DFT results

We ran r²SCAN+rVV10 on a neutral Ga-on-In antisite (site 1 of 4) in In2Ga2Se3Te [P3m1] (48-atom cell, from the pure elements) and found that its defect formation enthalpy ΔHf is 0.0 eV.

We ran SevenNet-l3i5 (machine-learned potential) on a neutral Sc-on-Bi antisite in a sheet of ScBiTe3 (35-atom cell, from the pure elements) and found that its defect formation enthalpy ΔHf is -2.4 eV.

We ran GGA-PBEsol on a neutral Y vacancy (site 2 of 3) in Y4As3Te [Pmmm] (32-atom cell, from the pure elements) and found that its defect formation enthalpy ΔHf is 3.9 eV.

When a V_O^× center in cubic YCu3O4 [Pm-3n] (32-atom cell, from the pure elements) is calculated with MACE-MPA-0 (machine-learned potential), the defect formation enthalpy ΔHf is 2.7 eV.

When a Cs_i^× center in monoclinic CsLiHgSe2 [C2/m] (30-atom cell, from the pure elements) is calculated with HSE (remark: doubtful: it includes the strain energy of another functional's geometry), the defect formation enthalpy ΔHf is 2.0 eV.

We ran DFT-LDA on a V_Cu^× center in tetragonal CoNi2CuAl4 [P4mm] (32-atom cell, from the pure elements) (remark: doubtful: it includes the strain energy of another functional's geometry) and found that its defect formation enthalpy ΔHf is 0.6 eV.

When a Ni_i^× center in cubic NiCr2S4 [Fd-3m] (28-atom cell, from the pure elements) is calculated with OFR2 (remark: doubtful: it includes the strain energy of another functional's geometry), the defect formation enthalpy ΔHf is 1.5 eV.

When a neutral N interstitial in Zr3Co2In3 [P31m] (24-atom cell, from the pure elements) is calculated with HSE (remark: doubtful: it includes the strain energy of another functional's geometry), the defect formation enthalpy ΔHf is -2.1 eV.

We ran PBEsol+D3(BJ) on a F_i^× center in trigonal ordered Mg0.5Zn0.5S0.75Te0.25 [P3m1] (32-atom cell, from the pure elements) and found that its defect formation enthalpy ΔHf is -4.4 eV.

We ran PET-OMat-S (machine-learned potential) on a Ta_i^× center in trigonal TaNbSi3C5 [P3m1] (40-atom cell, from the pure elements) and found that its defect formation enthalpy ΔHf is 4.1 eV.

We ran PET-OMAD-S (machine-learned potential) on a neutral Sb-on-Ga antisite (site 2 of 4) in Ga7AsSb6 [Imm2] (28-atom cell, from the pure elements) and found that its defect formation enthalpy ΔHf is 1.4 eV.

When a Zn_Cd^× center (next to 4 S) in rhombohedral Cd2Zn5S6Se [R3m] (42-atom cell, from the pure elements) is calculated with HSE, the defect formation enthalpy ΔHf is -0.5 eV.